First-principles data

The recoil ejection of Hf from the surface of amorphous HfO2 slab, bare before O was replaced by 2 Br at 2.5 per nm² (kick along the outward normal to the Hf atom, which has 3 Hf-O and 4 Hf-Br bonds to the surface and lies 1.62 Å below the highest atom, 1.19 nm² cell at 0 K, one trajectory after a recoil of 12.24 eV, the departing fragment being the kicked atoms with any ligands that hung on them, less any that have broken away) was studied in r2SCAN molecular dynamics (remark: may be off, as the trajectory didn't conserve energy well; a learned potential made the glass), where its kinetic energy associated with the fragment's normal velocity at 15.48 fs equals 10.09 eV, its kinetic energy associated with the fragment's normal velocity at 32.93 fs equals 6.19 eV, its kinetic energy associated with the fragment's normal velocity at 53.93 fs equals 3.14 eV, its kinetic energy associated with the fragment's normal velocity at 86.93 fs equals 1.29 eV, its kinetic energy associated with the fragment's normal velocity at 143.93 fs equals 0.33 eV and its kinetic energy associated with the fragment's normal velocity at 275.92 fs equals 0.74 eV.
Within r2SCAN molecular dynamics, the recoil ejection of AlF from the surface of fluorinated α-Al2O3(1-102), with 8.2 terminal F and 8.2 bridging F per nm² (kick along the outward normal to the group AlF as a whole with ligands that it shared with its neighbours, which has 5 Al-O and 2 F-Al bonds to the surface and whose Al lies 3.19 Å below the highest atom, 1.22 nm² cell at 0 K, one trajectory after a recoil of 21.16 eV, the departing fragment being the kicked atoms with any ligands that hung on them, less any that have broken away) is found to have a kinetic energy associated with the fragment's normal velocity at 5.82 fs of 18.25 eV, a kinetic energy associated with the fragment's normal velocity at 12.35 fs of 12.91 eV, a kinetic energy associated with the fragment's normal velocity at 20 fs of 8.79 eV, a kinetic energy associated with the fragment's normal velocity at 28.07 fs of 6.96 eV, a kinetic energy associated with the fragment's normal velocity at 37.5 fs of 6.11 eV and a kinetic energy associated with the fragment's normal velocity at 47.71 fs of 5.14 eV.
Within r2SCAN molecular dynamics, the recoil ejection of Br from the surface of initially bare Si(100), with buckled dimers (p(2×2)), then modified (added Br: 10.2 per nm²) (kick along the outward normal to the Br atom, which has 1 Br-Si bond to the surface and is outermost, 1.18 nm² cell at 0 K, one trajectory after a recoil of 3.014 eV, the departing fragment being the kicked atoms with any ligands that hung on them, less any that have broken away) is found to have a kinetic energy associated with the fragment's normal velocity at 21.94 fs of 2.48 eV, a kinetic energy associated with the fragment's normal velocity at 41.2 fs of 1.72 eV, a kinetic energy associated with the fragment's normal velocity at 72.99 fs of 0.84 eV, a kinetic energy associated with the fragment's normal velocity at 112.74 fs of 0.35 eV, a kinetic energy associated with the fragment's normal velocity at 220.06 fs of 0.21 eV and a kinetic energy associated with the fragment's normal velocity at 295.57 fs of 0.15 eV.
Within r2SCAN molecular dynamics, the recoil ejection of WO2 from the surface of clean W(110) + 4.7 O/nm² (kick along the outward normal to the group WO2 as a whole with ligands that it shared with its neighbours, which has 10 W-W and 4 O-W bonds to the surface and whose W lies 1.15 Å below the highest atom, 0.85 nm² cell at 0 K, one trajectory after a recoil of 14.04 eV, the departing fragment being the kicked atoms with any ligands that hung on them, less any that have broken away) is found to have a kinetic energy associated with the fragment's normal velocity at 15.47 fs of 11.23 eV, a kinetic energy associated with the fragment's normal velocity at 34.3 fs of 7.72 eV, a kinetic energy associated with the fragment's normal velocity at 54.7 fs of 6.13 eV, a kinetic energy associated with the fragment's normal velocity at 75.7 fs of 5.59 eV, a kinetic energy associated with the fragment's normal velocity at 99.7 fs of 3.21 eV and a kinetic energy associated with the fragment's normal velocity at 137.82 fs of 1.38 eV.